DFT results

[DFT-HSE06] GeO2 film on the Ge(001) substrate, Ge atom (bonded to 4 Ge at 2.48 to 2.59 Å; 1.3 Å into the Ge from the interface) in a stack (remark: one small model of the interface): q_IAO(Ge) in the ground state = -0.04 e